ordered In0.25Ga0.25Sc0.5N (P-42m), using the InGaAl2N4 cell parameters by PBE+D2 → computed energy gap 2.06 eV
CPb3 (Pm), -2.4% uniaxial strain along [100] by PBEsol → longest C–neighbour distance in the first coordination sphere 2.289 Å, mean transverse normal strain 0.807 %
ScGaO3 (R3c), on the lattice of InGaO3 by PBEsol → computed min. direct gap 3.460 eV
ordered CdS0.125Se0.125Te0.75 (Pmm2), biaxial ε∥ = -0.5%, (100) plane by PBE → average volume per atom 33.5 Å3/atom
LaRu2Ge2 (I4/mmm) by WC+SOC → average DOS within approximately ±0.2 eV of the Fermi level 0.484 states/eV per atom
Zr5Nb3 (Pm) by LDA → average volume per atom 19.8 Å3/atom
Zn2SbI (P-6m2), at 0.5 GPa by PBEsol → average volume per atom 24.1 Å3/atom
CuSn3O4 (P4mm), biaxial ε∥ = +3%, (001) plane by rev-vdW-DF2 → average DOS within approximately ±0.2 eV of the Fermi level 0.258 states/eV per atom, elastic strain energy 16.36 meV atom⁻¹, direction-averaged in-plane stress σip (positive for tension) 5.071 GPa